Calculated properties

rev-vdW-DF2 gives the neutral V_Cu defect in TiIrCuAl [F-43m, #216] (32-atom cell, from the pure elements) (remark: doubtful: it includes the strain energy of another functional's geometry) an E_form of 0.32 eV. HISS gives a (001)-oriented surface of RbAu2PSe4 [I222, #23] (13.1 Å film) a calculated min. direct gap of 2.938 eV. PBEsol gives Hf2TaAu [P4/mmm, #123] (remark: without LO-TO splitting) a highest optical phonon frequency at Γ of 165 1/cm. LDA+SOC gives Ge2Sb4Se3Te5 [R3m, #160] a calculated energy gap between occupied and unoccupied states of 0.000 eV. r2SCAN predicts that the In_Ga defect (next to 2 Co and 3 Ga) in LaCoGa6 [P4/mmm, #123] (1 in 24) has a lattice parameter along the a axis of 4.239 Å, a unit-cell edge length c of 8.079 Å, an average nearest-neighbor distance at the 5-coordinate dopant site of 2.643 Å and a lattice volume change on a per-atom basis of 1.390 %. r2SCAN gives FeCo5Al4 [P4/mmm] a single-crystal elastic constant C13 of 192.5 GPa, a single-crystal elastic constant C33 of 236.3 GPa, a single-crystal elastic constant C44 of 156.8 GPa, a largest local magnetic moment (spin contribution) of 3.058 Bohr magnetons, a Voigt-Reuss-Hill Poisson ratio ν_VRH of 0.318 and an isotropic aggregate VP of 6.111 km/s. PBEsol gives a (110) film of Y5Te (about 13 Å thick, with La for the outermost Y) a workfunction of 2.94 eV. TASK predicts that a (110)-oriented surface of NbMnFeAl [F-43m, #216] (6.2 Å film) (remark: doubtful) has a workfunction of 4.26 eV. HSE06 gives the Cr_Mg defect (4-fold site) in magnesium orthosilicate [Cmc2_1, #36] (1 in 12) a lattice parameter along the a axis of 2.763 Å, a b of 9.401 Å, a unit-cell edge length c of 9.403 Å, an average nearest-neighbor distance at the 4-coordinate dopant site of 2.020 Å and a lattice volume change on a per-atom basis of 0.917 %. r2SCAN gives the Sb_Sn defect (6-fold site) in YV6Sn6 [P6/mmm, #191] (1 in 18) a density of states N(E) averaged over approximately EF ± 0.4 eV of 0.569 states/eV per atom. PBEsol predicts that the (010) surface of CuIrS2 [P21/m] (12.5 Å film) has a calculated min. direct gap of 0.234 eV. HSE06 gives the Ag_Mn defect in stannite-type CuMn2InSe4 [I-42m, #121] (1 in 8) a calculated largest energy gap near the Fermi level of 1.258 eV, a calculated energy gap between occupied and unoccupied states of 0.000 eV, a total spin magnetic moment of the cell of 4 Bohr magnetons and a largest local magnetic moment (spin contribution) of 4.444 Bohr magnetons. HSE06 gives the neutral Cd_i defect in Cd3B2O6 [P-1, #2] (44-atom cell, from the pure elements) an E_form of 3.08 eV. r2SCAN+rVV10+SOC predicts that a (110)-oriented surface of ordered LaIn0.5Ga0.5 [P4/mmm, #123] (10.7 Å film) has a surface energy of 1.01 J/m². PET-MAD-S 1.6 (machine-learned potential) predicts that the W_Ta defect (site 2 of 2) in ordered Ta0.25Nb0.75P [Cm, #8] (1 in 4) has a substitutional energy of 1.33 eV. SCAN+rVV10 predicts that the neutral V_P defect in KH3Cu2P2O8F2 [C2/m, #12] (36-atom cell, from the pure elements) (remark: doubtful: it includes the strain energy of another functional's geometry) has an E_form of 11.20 eV.